{"formula": "VMnK2Cl6", "sg": "P21/c", "xc": "r²SCAN+U", "magnitude of the Mn quadrupole coupling constant [MHz]": 1.31, "position of the highest-frequency peak in the manganese NQR spectrum [MHz]": 0.365, "EFG V_zz (V) [×10²¹ V/m²]": 0.124, "η of the EFG at V": 0.18, "magnitude of the V quadrupole coupling constant [MHz]": 0.157, "position of the highest-frequency peak in the vanadium NQR spectrum [MHz]": 0.033}
{"formula": "BaSbSe2F", "sg": "P-1", "xc": "r²SCAN+rVV10 shifted to the HSE06 gap", "n(0)": 2.54, "ε_∞": 6.47, "refractive index at 589 nm": 2.99, "long-wavelength birefringence": 0.326, "589 nm birefringence": 0.614, "direct absorption edge (α = 1 μm⁻¹) [eV]": 2.16}